Calculated properties

crystal & symmetry & system & theory & remark & result \\
\hline
CaGeP$_2$ & I$\bar{4}$2d, tetragonal & - & SevenNet-0+D3(BJ) (machine-learned potential) & doubtful: it relaxed to a cell whose proportions differ from the given one's by over 8% & volume per atom 21.2 Å3/atom \\
BaSbBiO6 & P312 & - & r2SCAN & - & formation energy -1.78 eV atom⁻¹ \\
Ca$_2$LaTaO$_6$ (calcium lanthanum tantalum oxide) & C2/m, monoclinic & - & PBEsol & - & lowest Γ-point phonon frequency excluding acoustic modes (imaginary reported as negative) -38.69 cm^-1; relative permittivity ε$_r$ (electronic contribution, averaged over directions) 4.510; long-wavelength refractive index n$_∞$ averaged over polarisation directions 2.124 \\
ordered K$_{1.5}$Rb$_{0.5}$Se$_{0.5}$Te$_{0.5}$ & R3m, rhombohedral & - & r2SCAN & - & relative permittivity ε$_r$ (electronic contribution, averaged over directions) 3.171; long-wavelength refractive index n$_∞$ averaged over polarisation directions 1.781; birefringence (n$_e$ − n$_o$) -0.001 \\
MnZrF$_6$ (manganese zirconium fluoride) & Fm$\bar{3}$m, cubic & on the lattice of MnTiF6 & PBEsol & without LO-TO splitting & highest Γ-point phonon frequency 731 cm^-1 \\
Hf$_2$RuRh intermetallic & Fm$\bar{3}$m, cubic & - & HSE06 & without LO-TO splitting & highest Γ-point phonon frequency 169 cm^-1 \\
PbHg$_2$ZnS$_4$ (lead mercury zinc sulfide) & Pmm2, orthorhombic & - & PET-MAD-S 1.6+D3(BJ) (machine-learned potential) & doubtful: it relaxed to a cell whose proportions differ from the given one's by over 8% & volume per atom 24.9 Å3/atom \\
AgIn2 & Fm-3m & on the lattice of CuIn2 & BEEF-vdW & - & lowest Γ-point phonon frequency excluding acoustic modes (imaginary reported as negative) 124.8 cm^-1 \\
InAl3As4 & P-43m & -1.6% uniaxial strain along [001] & PET-MAD-S 1.6 (machine-learned potential) & - & volume per atom 24.1 Å3/atom \\
Ba$_2$Bi$_2$O$_2$S$_3$ & C2/m, monoclinic & -0.75% biaxial strain in the (100) plane & r2SCAN0 & - & theoretical min. direct gap 3.198 eV \\
Au$_2$Ni$_4$In$_2$BC & I4/mmm, tetragonal & - & SOGGA11 & - & formation energy 0.06 eV atom⁻¹ \\
YInGe2O7 & C2 & +2% biaxial strain in the (001) plane, other dimensions held & r2SCAN+rVV10+SOC & - & theoretical band gap E$_g$ 3.36 eV \\
Hf$_3$Pd$_2$ intermetallic & I4/mmm, tetragonal & - & r2SCAN & - & unit cell dimension a 3.381 Å; unit-cell edge length c 16.70 Å; density ρ 13.02 g/cm3; mean nearest-neighbor separation 2.814 Å; average distance d$_{avg}$ from Hf to the 8 nearest atoms 2.986 Å \\
Cu$_2$ZnI$_4$ (copper zinc iodide) & P$\bar{4}$2m, tetragonal & - & r2SCAN & without LO-TO splitting & highest Γ-point phonon frequency 171 cm^-1 \\
Mg$_2$HgZn$_3$S$_6$ (magnesium mercury zinc sulfide) & P3m1, trigonal & - & PBEsol & - & volume per atom 21.3 Å3/atom \\
LuAl2GaN4 & Pmm2 & - & PBEsol & without LO-TO splitting & highest Γ-point phonon frequency 695 cm^-1 \\